Relaxed structures from a DFT study of Tc on In's site in InP (F-43m)

They can include metastable forms and reference structures, such as a clean host or a free molecule. Learned potentials proposed many of the starting structures, and made any amorphous part.

A periodic cell (In127P128Tc, charge +2, net moment 2 μB), relaxed in r2SCAN:
256
Lattice="-11.8135 11.8135 11.8135 11.8135 -11.8135 11.8135 11.8135 11.8135 -11.8135" pbc="T T T"
In 11.775 8.868 -8.868
In 8.868 11.776 -8.868
P 7.381 7.381 -7.381
P 13.289 7.413 -7.413
P 10.342 10.342 -7.373
P 7.412 13.29 -7.413
In 5.901 5.901 -5.901
In 11.807 5.92 -5.92
In 8.85 8.85 -5.896
In 5.92 11.808 -5.92
P 7.377 4.426 -4.427
P 13.29 4.443 -4.443
P 4.426 7.378 -4.427
P 10.337 7.384 -4.429
P 7.384 10.338 -4.429
P 4.442 13.29 -4.443
In 11.813 2.961 -2.962
In 17.709 2.963 -2.963
In 8.857 5.903 -2.952
In 14.764 5.91 -2.956
In 5.902 8.857 -2.952
In 2.961 11.813 -2.962
In 5.91 14.765 -2.956
In 2.962 17.71 -2.963
In 5.909 2.947 -2.948
In 2.947 5.909 -2.947
In 11.811 8.858 -2.945
In 8.858 11.812 -2.945
P 7.392 1.478 -1.478
P 13.285 1.481 -1.481
P 19.186 1.471 -1.471
P 4.4 4.4 -1.476
P 10.338 4.432 -1.479
P 16.242 4.429 -1.476
P 1.477 7.392 -1.478
P 7.37 7.37 -1.477
P 13.292 7.381 -1.475
P 4.431 10.339 -1.479
P 10.332 10.333 -1.472
P 1.48 13.286 -1.481
P 7.381 13.292 -1.475
P 4.428 16.242 -1.476
P 1.47 19.187 -1.471
P 1.333 1.334 -1.334
Tc -0.001 0 0
In 5.933 0 0
In 11.813 0 0
In 17.693 0 0
In 2.945 2.945 0.038
In 8.868 2.955 0.001
In 14.757 2.955 -0.002
In -0.001 5.933 0
In 5.893 5.893 0.005
In 11.813 5.907 0
In 2.954 8.869 0.001
In 8.851 8.852 0
In -0.001 11.813 0
In 5.906 11.813 0
In 2.955 14.758 -0.002
In -0.001 17.694 0
P 1.333 -1.334 1.334
P -1.335 1.334 1.334
P 7.392 -1.478 1.478
P 13.285 -1.481 1.481
P 19.186 -1.471 1.471
P 4.44 1.471 1.471
P 10.341 1.481 1.481
P 16.234 1.478 1.478
P 1.47 4.44 1.471
P 7.384 4.429 1.476
P 13.287 4.432 1.479
P -1.479 7.392 1.478
P 4.428 7.384 1.476
P 10.334 7.381 1.474
P 1.48 10.341 1.481
P 7.381 10.335 1.474
P -1.481 13.286 1.481
P 4.431 13.288 1.479
P 1.477 16.234 1.478
P -1.472 19.187 1.471
In 5.909 -2.947 2.947
In 2.944 0.038 2.945
In 0.037 2.945 2.945
In 17.717 2.947 2.947
In -2.948 5.909 2.947
In 11.814 8.858 2.944
In 8.858 11.815 2.944
In 2.947 17.718 2.947
In 11.813 -2.962 2.961
In 17.709 -2.963 2.963
In 8.868 0.001 2.955
In 14.757 -0.002 2.955
In 5.917 2.963 2.963
In 11.813 2.961 2.961
In 2.962 5.917 2.963
In 8.861 5.91 2.956
In 14.769 5.903 2.951
In 0.001 8.869 2.955
In 5.91 8.862 2.956
In -2.962 11.813 2.961
In 2.961 11.813 2.961
In -0.002 14.758 2.955
In 5.902 14.77 2.951
In -2.964 17.71 2.963
P 7.377 -4.427 4.426
P 13.29 -4.443 4.443
P 4.4 -1.476 4.4
P 10.338 -1.479 4.432
P 16.242 -1.476 4.429
P 1.47 1.471 4.44
P 7.384 1.476 4.429
P 13.287 1.479 4.432
P -1.477 4.4 4.4
P 4.432 4.432 4.432
P 10.336 4.443 4.443
P 16.249 4.426 4.426
P -4.427 7.378 4.426
P 1.475 7.384 4.429
P 7.386 7.387 4.436
P 13.288 7.384 4.429
P -1.48 10.339 4.432
P 4.442 10.337 4.443
P 10.335 10.336 4.421
P -4.444 13.29 4.443
P 1.478 13.288 4.432
P 7.384 13.289 4.429
P -1.476 16.242 4.429
P 4.426 16.249 4.426
In 5.901 -5.901 5.901
In 11.807 -5.92 5.92
In 8.857 -2.952 5.903
In 14.764 -2.956 5.91
In 2.947 -2.947 5.909
In -0.001 0 5.933
In 5.892 0.005 5.893
In 11.813 0 5.907
In -2.948 2.947 5.909
In 2.962 2.963 5.917
In 8.861 2.956 5.91
In 14.769 2.952 5.903
In -5.902 5.901 5.901
In 0.005 5.893 5.893
In 5.911 5.912 5.912
In 11.818 5.92 5.92
In -2.952 8.857 5.903
In 2.956 8.862 5.91
In 8.865 8.866 5.904
In -5.921 11.808 5.92
In -0.001 11.813 5.907
In 5.92 11.819 5.92
In -2.957 14.765 5.91
In 2.951 14.77 5.903
P 7.381 -7.381 7.381
P 13.289 -7.413 7.413
P 4.426 -4.427 7.378
P 10.337 -4.429 7.384
P 1.477 -1.478 7.392
P 7.37 -1.477 7.37
P 13.292 -1.475 7.381
P -1.479 1.478 7.392
P 4.428 1.476 7.384
P 10.334 1.474 7.381
P -4.427 4.426 7.378
P 1.475 4.429 7.384
P 7.386 4.436 7.387
P 13.288 4.429 7.384
P -7.382 7.381 7.381
P -1.477 7.37 7.37
P 4.435 7.387 7.387
P 10.337 7.413 7.413
P -4.43 10.338 7.384
P 1.474 10.335 7.381
P 7.412 10.337 7.413
P -7.414 13.29 7.413
P -1.475 13.292 7.381
P 4.428 13.289 7.384
In 11.775 -8.868 8.868
In 8.85 -5.896 8.85
In 5.902 -2.952 8.857
In 11.811 -2.945 8.858
In 2.954 0.001 8.869
In 8.851 0 8.852
In 11.814 2.944 8.858
In 0.001 2.955 8.869
In 5.91 2.956 8.862
In -2.952 5.903 8.857
In 2.956 5.91 8.862
In 8.865 5.904 8.866
In -5.897 8.85 8.85
In -0.001 8.852 8.852
In 5.903 8.866 8.866
In 11.851 8.868 8.868
In -8.869 11.775 8.868
In -2.945 11.812 8.858
In 2.944 11.815 8.858
In 8.868 11.851 8.868
P 10.342 -7.373 10.342
P 7.384 -4.429 10.338
P 4.431 -1.479 10.339
P 10.332 -1.472 10.333
P 1.48 1.481 10.341
P 7.381 1.475 10.335
P -1.48 4.432 10.339
P 4.442 4.443 10.337
P 10.335 4.421 10.336
P -4.43 7.384 10.338
P 1.474 7.381 10.335
P 7.412 7.413 10.337
P -7.374 10.342 10.342
P -1.473 10.333 10.333
P 4.42 10.336 10.335
P 10.479 10.479 10.479
In 8.868 -8.868 11.776
In 5.92 -5.92 11.808
In 2.961 -2.962 11.813
In 8.858 -2.945 11.812
In -0.001 0 11.813
In 5.906 0 11.813
In 8.858 2.944 11.815
In -2.962 2.961 11.813
In 2.961 2.961 11.813
In -5.921 5.92 11.808
In -0.001 5.907 11.813
In 5.92 5.92 11.819
In -8.869 8.868 11.775
In -2.945 8.858 11.812
In 2.944 8.858 11.815
In 8.868 8.868 11.851
P 7.412 -7.413 13.29
P 4.442 -4.443 13.29
P 1.48 -1.481 13.286
P 7.381 -1.475 13.292
P -1.481 1.481 13.286
P 4.431 1.479 13.288
P -4.444 4.443 13.29
P 1.478 4.432 13.288
P 7.384 4.429 13.289
P -7.414 7.413 13.29
P -1.475 7.381 13.292
P 4.428 7.384 13.289
In 5.91 -2.956 14.765
In 2.954 -0.002 14.758
In -0.002 2.955 14.758
In 5.902 2.952 14.77
In -2.957 5.91 14.765
In 2.951 5.903 14.77
P 4.428 -1.476 16.242
P 1.477 1.478 16.234
P -1.476 4.429 16.242
P 4.426 4.426 16.249
In 2.962 -2.963 17.71
In -0.001 0 17.694
In 2.947 2.947 17.717
In -2.964 2.963 17.71
P 1.47 -1.471 19.187
P -1.472 1.471 19.187

A periodic cell (In127P128Tc, charge +1, net moment 1 μB), relaxed in r2SCAN:
256
Lattice="-11.8135 11.8135 11.8135 11.8135 -11.8135 11.8135 11.8135 11.8135 -11.8135" pbc="T T T"
In 11.786 8.883 -8.883
In 8.889 11.795 -8.885
P 7.383 7.381 -7.381
P 13.289 7.416 -7.416
P 10.341 10.34 -7.376
In 5.903 5.903 -5.903
In 11.81 5.924 -5.924
In 8.856 8.854 -5.901
In 5.921 11.81 -5.922
In 8.862 14.758 -5.91
P 7.377 4.426 -4.426
P 13.289 4.444 -4.444
P 4.426 7.377 -4.426
P 10.337 7.383 -4.429
P 7.384 10.336 -4.43
P 4.441 13.289 -4.442
In 11.813 2.961 -2.961
In 17.719 2.958 -2.958
In 8.857 5.903 -2.952
In 14.766 5.909 -2.957
In 5.904 8.857 -2.953
In 2.96 11.814 -2.961
In 5.908 14.766 -2.956
In 5.904 2.947 -2.947
In 2.95 5.903 -2.945
In 11.813 8.859 -2.948
In 8.858 11.812 -2.948
P 7.387 1.476 -1.476
P 13.286 1.481 -1.481
P 19.196 1.474 -1.474
P 4.402 4.4 -1.47
P 10.337 4.43 -1.478
P 16.243 4.429 -1.478
P 1.477 7.389 -1.477
P 7.371 7.371 -1.476
P 13.292 7.381 -1.475
P 4.431 10.338 -1.478
P 10.333 10.333 -1.473
P 1.479 13.287 -1.48
P 7.381 13.292 -1.475
P 4.429 16.244 -1.477
P 1.472 19.19 -1.474
P 1.342 1.333 -1.333
Tc -0.001 0 0
In 5.914 0 0
In 11.813 0 0
In 17.712 0 0
In 2.923 2.928 0.019
In 8.863 2.953 0.001
In 14.762 2.953 -0.001
In -0.001 5.922 0
In 5.892 5.891 0.004
In 11.813 5.906 0
In 2.954 8.865 0.001
In 8.852 8.853 0
In -0.001 11.813 0
In 5.906 11.813 0
In 2.954 14.761 -0.001
In -0.001 17.705 0
In 2.923 20.699 -0.019
P 1.342 -1.333 1.333
P 22.284 1.333 1.333
P 7.387 -1.476 1.476
P 13.286 -1.481 1.481
P 19.196 -1.474 1.474
P 4.43 1.474 1.474
P 10.34 1.481 1.481
P 16.239 1.476 1.476
P 1.472 4.437 1.474
P 7.382 4.429 1.478
P 13.289 4.43 1.478
P 19.224 4.4 1.47
P -1.479 7.389 1.477
P 4.429 7.383 1.477
P 10.334 7.381 1.475
P 1.479 10.34 1.48
P 7.381 10.335 1.476
P -1.481 13.287 1.48
P 4.431 13.289 1.479
P 1.477 16.238 1.477
P -1.473 19.19 1.474
In 5.904 -2.947 2.947
In 2.923 0.019 2.928
In 0.026 2.931 2.931
In 17.722 2.947 2.947
In 11.813 8.859 2.948
In 8.858 11.815 2.948
In 2.95 17.724 2.945
In 11.813 -2.961 2.961
In 17.719 -2.958 2.958
In 8.863 0.001 2.954
In 14.762 -0.001 2.954
In 5.907 2.958 2.958
In 11.813 2.961 2.961
In 2.956 5.912 2.959
In 8.86 5.909 2.957
In 14.769 5.903 2.952
In -0.001 8.865 2.954
In 5.908 8.861 2.957
In -2.961 11.814 2.961
In 2.96 11.813 2.961
In -0.001 14.762 2.954
In 5.904 14.77 2.953
In -2.957 17.715 2.959
P 7.377 -4.426 4.426
P 13.289 -4.444 4.444
P 4.402 -1.47 4.4
P 10.337 -1.478 4.431
P 16.243 -1.478 4.429
P 1.472 1.474 4.437
P 7.383 1.478 4.429
P 13.289 1.478 4.431
P 19.224 1.47 4.4
P -1.476 4.397 4.397
P 4.43 4.433 4.433
P 10.337 4.444 4.444
P 16.249 4.426 4.426
P -4.427 7.377 4.426
P 1.475 7.385 4.43
P 7.387 7.388 4.437
P 13.289 7.383 4.429
P -1.479 10.338 4.432
P 4.441 10.338 4.443
P 10.335 10.337 4.425
P -4.442 13.289 4.443
P 1.478 13.289 4.432
P 7.384 13.291 4.43
P -1.476 16.242 4.43
P 4.426 16.25 4.426
In 5.903 -5.903 5.903
In 11.81 -5.924 5.924
In 8.857 -2.952 5.903
In 14.766 -2.957 5.91
In 2.95 -2.945 5.903
In -0.001 0 5.922
In 5.892 0.004 5.891
In 11.813 0 5.906
In 2.956 2.959 5.912
In 8.86 2.957 5.91
In 14.769 2.952 5.903
In -5.904 5.903 5.903
In 0.002 5.889 5.889
In 5.909 5.911 5.911
In 11.815 5.924 5.924
In -2.954 8.857 5.904
In 2.955 8.861 5.91
In 8.862 8.868 5.91
In 14.769 8.854 5.901
In -5.922 11.81 5.923
In -0.001 11.813 5.907
In 5.921 11.817 5.923
In -2.956 14.766 5.91
In 2.953 14.77 5.904
P 7.383 -7.381 7.381
P 13.289 -7.416 7.416
P 4.426 -4.426 7.377
P 10.337 -4.429 7.383
P 1.477 -1.477 7.389
P 7.371 -1.476 7.371
P 13.292 -1.475 7.382
P -1.479 1.477 7.389
P 4.429 1.477 7.383
P 10.334 1.475 7.382
P -4.427 4.426 7.377
P 1.475 4.43 7.385
P 7.387 4.437 7.388
P 13.289 4.429 7.383
P -1.476 7.37 7.37
P 4.435 7.388 7.388
P 10.337 7.416 7.416
P 16.243 7.381 7.381
P -4.431 10.335 7.385
P 1.475 10.336 7.383
P 7.41 10.343 7.414
P -7.412 13.284 7.414
P -1.476 13.291 7.383
P 4.43 13.291 7.385
In 11.786 -8.883 8.883
In 8.856 -5.901 8.854
In 5.904 -2.953 8.857
In 11.813 -2.948 8.859
In 2.954 0.001 8.865
In 8.852 -0.001 8.853
In 11.813 2.948 8.859
In -0.001 2.954 8.865
In 5.908 2.957 8.861
In -2.954 5.904 8.857
In 2.955 5.91 8.861
In 8.862 5.91 8.869
In 14.769 5.901 8.854
In -5.906 8.855 8.855
In -0.001 8.852 8.852
In 5.908 8.866 8.866
In 11.839 8.883 8.883
In -2.95 11.812 8.86
In 2.949 11.815 8.86
In 8.889 11.832 8.885
P 10.341 -7.377 10.34
P 7.384 -4.43 10.336
P 4.431 -1.479 10.338
P 10.333 -1.474 10.333
P 1.479 1.48 10.34
P 7.381 1.475 10.335
P -1.479 4.432 10.338
P 4.441 4.442 10.338
P 10.335 4.424 10.337
P -4.431 7.385 10.336
P 1.475 7.383 10.336
P 7.41 7.414 10.343
P -7.383 10.339 10.339
P -1.474 10.333 10.333
P 4.426 10.338 10.338
P 10.47 10.48 10.48
In 8.889 -8.885 11.795
In 5.921 -5.923 11.81
In 2.96 -2.961 11.814
In 8.858 -2.948 11.812
In -0.001 0 11.814
In 5.906 0 11.814
In 8.858 2.948 11.815
In -2.961 2.961 11.814
In 2.96 2.961 11.813
In -5.922 5.922 11.81
In -0.001 5.907 11.814
In 5.921 5.922 11.817
In -2.95 8.86 11.812
In 2.949 8.86 11.815
In 8.889 8.885 11.832
P 4.441 -4.443 13.289
P 1.479 -1.48 13.287
P 7.381 -1.475 13.292
P -1.481 1.48 13.287
P 4.431 1.478 13.289
P -4.442 4.442 13.289
P 1.478 4.432 13.289
P 7.384 4.43 13.291
P -7.411 7.414 13.284
P -1.476 7.383 13.291
P 4.43 7.385 13.292
In 8.862 -5.91 14.758
In 5.908 -2.957 14.766
In 2.954 -0.001 14.762
In -0.001 2.954 14.762
In 5.904 2.953 14.77
In -2.956 5.91 14.766
In 2.953 5.904 14.77
P 4.429 -1.477 16.244
P 1.478 1.477 16.238
P -1.476 4.43 16.242
P 4.426 4.426 16.25
In -0.001 0 17.705
In 2.95 2.945 17.724
In -2.957 2.959 17.715
P 1.472 -1.474 19.19
P -1.473 1.474 19.19
In 2.923 -0.019 20.699

A periodic cell (In127P128Tc), relaxed in r2SCAN:
256
Lattice="-11.8135 11.8135 11.8135 11.8135 -11.8135 11.8135 11.8135 11.8135 -11.8135" pbc="T T T"
In 11.81 8.902 -8.902
In 8.902 11.811 -8.902
P 7.381 7.382 -7.382
P 13.282 7.413 -7.413
P 10.337 10.338 -7.384
P 7.412 13.282 -7.412
In 5.904 5.905 -5.905
In 11.812 5.924 -5.924
In 8.86 8.861 -5.91
In 5.924 11.813 -5.924
P 7.376 4.426 -4.426
P 13.288 4.442 -4.441
P 4.425 7.377 -4.426
P 10.335 7.384 -4.43
P 7.383 10.335 -4.43
P 4.441 13.288 -4.441
In 11.814 2.96 -2.96
In 17.723 2.953 -2.952
In 8.857 5.905 -2.954
In 14.767 5.909 -2.956
In 5.904 8.857 -2.954
In 11.813 8.86 -2.953
In 2.959 11.815 -2.96
In 8.86 11.813 -2.953
In 5.908 14.767 -2.956
In 2.952 17.723 -2.953
In 5.898 2.948 -2.948
In 2.948 5.899 -2.948
P 7.384 1.476 -1.476
P 13.288 1.48 -1.479
P 19.197 1.476 -1.475
P 4.4 4.401 -1.468
P 10.337 4.431 -1.477
P 16.244 4.429 -1.478
P 1.475 7.384 -1.476
P 7.371 7.372 -1.475
P 13.291 7.383 -1.476
P 4.43 10.337 -1.477
P 10.333 10.334 -1.474
P 1.479 13.288 -1.479
P 7.382 13.291 -1.476
P 4.429 16.244 -1.478
P 1.475 19.198 -1.475
P 1.335 1.336 -1.335
Tc 0 0 0
In 5.904 0 0
In 11.813 0 0
In 17.721 0 0
In 2.91 2.911 0.003
In 8.86 2.953 0
In 14.766 2.953 0
In -0.001 5.905 0
In 5.889 5.889 0.001
In 11.813 5.907 0
In 2.953 8.861 0
In 8.853 8.853 -0.001
In -0.001 11.814 0
In 5.906 11.813 0
In 2.953 14.766 0
In -0.001 17.722 0
P 1.335 -1.336 1.336
P -1.336 1.335 1.336
P 7.384 -1.476 1.476
P 13.288 -1.48 1.48
P 19.197 -1.476 1.476
P 4.428 1.475 1.476
P 10.338 1.48 1.48
P 16.242 1.476 1.476
P 1.475 4.429 1.476
P 7.382 4.429 1.478
P 13.289 4.431 1.478
P -1.476 7.384 1.476
P 4.429 7.383 1.478
P 10.335 7.383 1.477
P 1.479 10.339 1.48
P 7.382 10.336 1.477
P -1.48 13.288 1.48
P 4.43 13.29 1.478
P 1.475 16.243 1.476
P -1.476 19.198 1.476
In 5.898 -2.948 2.949
In 2.91 0.003 2.911
In 0.002 2.911 2.911
In 17.728 2.948 2.949
In -2.949 5.899 2.949
In 2.948 17.728 2.949
In 11.814 -2.96 2.96
In 17.723 -2.953 2.953
In 8.86 0 2.953
In 14.766 0 2.954
In 5.903 2.953 2.953
In 11.812 2.96 2.96
In 2.952 5.903 2.953
In 8.859 5.909 2.956
In 14.769 5.905 2.954
In -0.001 8.861 2.954
In 5.908 8.859 2.956
In 11.813 8.86 2.953
In -2.961 11.815 2.96
In 2.959 11.812 2.96
In 8.86 11.813 2.953
In -0.001 14.766 2.953
In 5.904 14.77 2.954
In -2.953 17.723 2.953
P 7.376 -4.426 4.426
P 13.288 -4.442 4.442
P 4.4 -1.469 4.401
P 10.336 -1.478 4.431
P 16.244 -1.478 4.43
P 1.475 1.476 4.429
P 7.382 1.478 4.43
P 13.289 1.478 4.431
P -1.469 4.401 4.401
P 4.431 4.431 4.432
P 10.338 4.442 4.442
P 16.25 4.426 4.426
P -4.426 7.377 4.426
P 1.477 7.383 4.43
P 7.387 7.387 4.437
P 13.291 7.384 4.431
P -1.478 10.337 4.431
P 4.441 10.338 4.442
P 10.337 10.338 4.43
P -4.442 13.289 4.442
P 1.477 13.29 4.431
P 7.383 13.292 4.431
P -1.479 16.244 4.43
P 4.425 16.25 4.426
In 5.904 -5.905 5.905
In 11.812 -5.924 5.924
In 8.857 -2.954 5.905
In 14.767 -2.956 5.909
In 2.948 -2.948 5.899
In -0.001 0 5.905
In 5.889 0.001 5.89
In 11.813 0 5.907
In -2.949 2.948 5.899
In 2.952 2.953 5.904
In 8.859 2.956 5.909
In 14.769 2.954 5.905
In -5.905 5.905 5.905
In 0 5.889 5.89
In 5.908 5.909 5.909
In 11.814 5.924 5.924
In -2.955 8.857 5.905
In 2.955 8.859 5.909
In 8.864 8.865 5.915
In -5.925 11.813 5.924
In -0.001 11.814 5.907
In 5.923 11.814 5.924
In -2.957 14.768 5.909
In 2.954 14.77 5.905
P 7.381 -7.382 7.382
P 13.281 -7.413 7.413
P 4.425 -4.426 7.377
P 10.335 -4.431 7.384
P 1.475 -1.476 7.384
P 7.371 -1.475 7.372
P 13.291 -1.476 7.383
P -1.476 1.476 7.384
P 4.429 1.478 7.383
P 10.335 1.476 7.383
P -4.426 4.426 7.377
P 1.477 4.429 7.383
P 7.387 4.437 7.388
P 13.291 4.431 7.384
P -7.383 7.382 7.382
P -1.476 7.372 7.372
P 4.436 7.388 7.388
P 10.344 7.413 7.413
P -4.431 10.335 7.384
P 1.476 10.336 7.383
P 7.412 10.345 7.413
P -7.413 13.282 7.413
P -1.477 13.291 7.383
P 4.43 13.292 7.384
In 11.81 -8.902 8.903
In 8.86 -5.91 8.861
In 5.904 -2.954 8.858
In 11.813 -2.953 8.86
In 2.953 0 8.861
In 8.853 -0.001 8.854
In -0.001 2.953 8.861
In 5.908 2.956 8.86
In 11.813 2.953 8.86
In -2.955 5.905 8.858
In 2.955 5.909 8.86
In 8.864 5.915 8.865
In -5.91 8.861 8.861
In -0.002 8.853 8.854
In 5.914 8.865 8.865
In 11.815 8.902 8.903
In -8.903 11.811 8.903
In -2.953 11.813 8.86
In 2.952 11.814 8.86
In 8.902 11.816 8.903
P 10.337 -7.385 10.338
P 7.384 -4.431 10.336
P 4.43 -1.478 10.337
P 10.333 -1.475 10.334
P 1.479 1.48 10.339
P 7.382 1.476 10.336
P -1.478 4.431 10.337
P 4.441 4.442 10.339
P 10.337 4.429 10.338
P -4.431 7.384 10.336
P 1.476 7.383 10.336
P 7.412 7.413 10.345
P -7.385 10.338 10.338
P -1.475 10.334 10.334
P 4.429 10.338 10.338
P 10.477 10.478 10.478
In 8.902 -8.903 11.811
In 5.924 -5.924 11.813
In 2.96 -2.96 11.815
In 8.86 -2.953 11.814
In -0.001 0 11.814
In 5.906 0 11.814
In -2.961 2.96 11.815
In 2.959 2.96 11.813
In 8.86 2.953 11.814
In -5.925 5.924 11.813
In -0.001 5.907 11.814
In 5.924 5.924 11.814
In -8.903 8.902 11.811
In -2.953 8.86 11.814
In 2.952 8.86 11.814
In 8.902 8.902 11.816
P 7.412 -7.413 13.282
P 4.441 -4.442 13.289
P 1.479 -1.48 13.289
P 7.382 -1.476 13.291
P -1.48 1.48 13.289
P 4.43 1.478 13.29
P -4.442 4.442 13.289
P 1.477 4.431 13.29
P 7.383 4.431 13.292
P -7.413 7.413 13.282
P -1.477 7.383 13.291
P 4.43 7.384 13.292
In 5.908 -2.956 14.768
In 2.953 0 14.767
In -0.001 2.953 14.767
In 5.904 2.954 14.77
In -2.957 5.909 14.768
In 2.953 5.905 14.77
P 4.429 -1.478 16.244
P 1.475 1.476 16.243
P -1.479 4.429 16.244
P 4.425 4.426 16.25
In 2.952 -2.953 17.724
In -0.001 0 17.722
In 2.948 2.948 17.729
In -2.953 2.953 17.724
P 1.475 -1.476 19.198
P -1.476 1.476 19.198
